Computed values

Task: estimate the RPBE//rev-vdW-DF2 result for CHCHCHO* + O* -> CHCHCO* + OH* on Cu (111) (remark: not checked against measurements).
Answer: Δ_rE for separately adsorbed species -0.05 eV

Q: What does PBE0-D3(BJ)//ωB97X-D3(BJ) give for the gas-phase dissociative ionization e⁻ + GeF4(PMe3) → GeF4⁺ + PMe3 + 2 e⁻ (remark: not checked against measurements)?
A: The thermochemical threshold at 0 K is 15.47 eV.

Q: What does DFT-r2SCAN give for a single N atom inserted into amorphous W2N (in one cell, at the most stable site, with nearby atoms W 2.09, W 2.09, W 2.09, W 2.14, W 2.19 Å away, without zero-point energy) (remark: not checked against measurements; the glass itself settled at a site, which makes this unsure; a learned potential made the glass)?
A: The ΔE_sol per atom from N2(g) at the lowest-energy site is -1.37 eV.

Task: estimate the transition-state theory on optB88-vdW//r²SCAN+rVV10 result for the reaction Hf(NMe2)4 → Hf(NMe2)3* + NMe2* (Hf(NMe2)4 = tetrakis(dimethylamido)hafnium) at a full inhibitor layer of butanethiol (bound by BuSH → C4H9S* + ½ H2; 5.4 per nm²), less one molecule per cell, on bare platinum(111) (supercell area 1.67 nm², p_gas = 10 Pa) (remark: not checked against measurements; a surface atom is drawn up, over an unknown barrier; an unconfirmed saddle; the inhibitors move aside, over an unknown barrier; with estimated vibrations).
Answer: log10[k(250 °C)/s⁻¹] for the adsorbed precursor state reacting -18.8

Task: estimate the r²SCAN-D4//ωB97X-D3(BJ) result for the gas-phase ion-pair formation e⁻ + HfCp(OMe)2 → Hf(OMe)2⁺ + Cp⁻ + e⁻ (remark: not checked against measurements).
Answer: thermochemical threshold at 0 K 8.56 eV

Task: estimate the rev-vdW-DF2 on r²SCAN+rVV10 geometries result for one Pd atom on free-standing monolayer h-BN with an isolated B vacancy, rim-substituted by 3 O atoms (remark: not checked against measurements).
Answer: penetration barrier through the sheet from the landing site 2.25 eV

Q: What does binary-encounter-Bethe (BEB) theory on Hartree-Fock orbitals with an ωB97M-V threshold give for gaseous 2-C5F8 (name: octafluoro-2-pentyne) (remark: not checked against measurements)?
A: The total cross section for ionization by electron impact at 15 eV is 0.410 Å², the total cross section for ionization by electron impact at 20 eV is 1.37 Å², the total cross section for ionization by electron impact at 30 eV is 5.16 Å², the total cross section for ionization by electron impact at 50 eV is 10.2 Å², the total cross section for ionization by electron impact at 70 eV is 12.5 Å² and the total cross section for ionization by electron impact at 100 eV is 13.7 Å².

Task: estimate the r²SCAN+rVV10 result for Zr(NEtMe)4 adsorbed on amorphous InGaZnO4 with 6.9 OH per nm² (coverage 0.43 per nm², intact) (remark: one small patch, and a learned potential made the glass; the surface is metastable, as it has a lower form; at best metastable, as a reacted form is lower in r2SCAN+rVV10).
Answer: net QTAIM charge of the adsorbate 0.16 e and vacuum level shift ΔE_vac due to adsorption -0.24 eV